{"compound": "rhombohedral Ca2Pd6Al11", "space_group": "R-3m", "method": "DFT (r2SCAN)", "theoretical Eg [eV]": 0.00}
{"compound": "orthorhombic Sr2CdO3", "space_group": "Pnma", "method": "DFT (r2SCAN)", "magnetic moment per atom [μB per atom]": 0.00}
{"compound": "monoclinic Cs2ZnMnO4", "space_group": "Pc", "method": "r²SCAN+U", "volume [Å^3/atom]": 18.1}
{"compound": "monoclinic ordered BaTe0.5Se1.5", "space_group": "P21", "method": "hybrid DFT (HSE06)", "theoretical smallest valence-to-conduction band separation at the same k-point [eV]": 1.45}
{"compound": "tetragonal Li2LaGe2", "space_group": "I4/mmm", "method": "DFT (r2SCAN)", "volume [Å^3/atom]": 20.6}
{"compound": "double perovskite Ca2MnReO6", "space_group": "P21/c", "method": "r²SCAN+rVV10", "density [g/cm^3]": 6.01, "energy above the lowest-energy combination of other phases [meV per atom]": -6, "cohesive energy of the solid [eV per atom]": 5.86}
{"compound": "tetragonal ScMnH4", "space_group": "P4/mmm", "method": "hybrid DFT (HSE06)", "theoretical Eg [eV]": 0.00}
{"compound": "U2RhC2", "space_group": "I4/mmm", "method": "DFT-PBE", "maximum local magnetic moment [Bohr magnetons]": 0.84, "magnetization [T]": 0.33, "modulus of the electron spin polarization P(EF) [%]": 62, "E(lowest non-FM order) − E(FM) [meV per magnetic atom]": 2}
{"compound": "B1 BaS", "method": "the Bethe-Salpeter equation (on r²SCAN's bands)", "BSE binding energy of the lowest singlet exciton [eV]": 0.286, "energy of the first bright exciton relative to the lowest singlet exciton [meV]": 20, "total oscillator strength of the first bright excitonic transition [per nm³]": 1.87, "polarization-maximized oscillator strength of the lowest bright excitonic transition [per nm³]": 1.9, "exciton singlet–triplet splitting [meV]": 41.7}
{"compound": "triclinic Ba2AgAlS4", "space_group": "P-1", "method": "r²SCAN+rVV10", "magnetic moment per atom [μB per atom]": 0.00}
{"compound": "inverse trirutile Mn2TeO6", "space_group": "P42/mnm", "method": "a test of r²SCAN+U's magnetic order (no splitting calculated)", "average altermagnetic spin splitting (HSE06) [eV]": 0.000}
{"compound": "tetragonal NaTl3Se4", "space_group": "P4/nbm", "method": "DFT (r2SCAN)", "formation enthalpy [eV per atom]": -0.52}
{"compound": "FeWCl6", "space_group": "Cc", "system": "element: W", "method": "r²SCAN+U+V (U and V by linear response)", "energy gap at the r²SCAN+U+V level [eV]": 1.53}
{"compound": "cubic RbMnCl3", "space_group": "Pm-3m", "system": "transition: Néel", "method": "r²SCAN linear response", "Weiss constant θ from linear-response Jij [K]": -227, "energy width of the spin-wave dispersion from a linear-response (LR) calculation [meV]": 22, "magnon velocity from linear response [km s⁻¹]": 9.5, "experimental value": "Curie-Weiss temperature = -263 K (cubic, high-pressure phase)"}
{"compound": "monoclinic Fe3VO6", "space_group": "Pc", "method": "r²SCAN+U", "magnetic moment per atom [μB per atom]": 0.00}
{"compound": "monoclinic MnAsTe", "space_group": "P21/c", "method": "DFT (r2SCAN)", "density [g/cm^3]": 5.98, "cohesive energy of the solid [eV per atom]": 3.09, "D(EF) [per eV per atom]": 0.22}
{"compound": "tetragonal CaPtF4", "space_group": "I4/mcm", "method": "DFT (r2SCAN)", "magnetic moment per atom [μB per atom]": 0.00}
{"compound": "monoclinic LaPt2Sn2", "space_group": "P21/m", "system": "temperature: 1200", "method": "PET-MAD, by classical dynamics", "mean αL (300–1200 K) from uMLIP molecular dynamics [×10⁻⁶ K⁻¹]": 12.3}
{"compound": "tetragonal LaIr2Ge2", "space_group": "I4/mmm", "method": "DFT (r2SCAN)", "degree of current spin polarization (negative when minority-spin dominated) [%]": 0.0}
{"compound": "hexagonal AgNbSe2", "space_group": "P63mc", "method": "r²SCAN+rVV10", "volume [Å^3/atom]": 20.5}
{"compound": "rhombohedral InF3", "space_group": "R-3c", "method": "hybrid DFT (HSE06)", "formation enthalpy [eV per atom]": -2.66, "experimental value": "formation enthalpy = -1189 kJ/mol"}
{"compound": "cubic LuPd2Sn", "space_group": "Fm-3m", "method": "DFT (r2SCAN)", "formation enthalpy [eV per atom]": -0.89}
{"compound": "HfW2O8", "space_group": "C2/m", "method": "hybrid DFT (HSE06)", "magnetic moment per atom [μB per atom]": 0.00}
{"compound": "hexagonal NaRh6AlSi3", "space_group": "P-6m2", "method": "DFT (r2SCAN)", "incompressibility [GPa]": 188}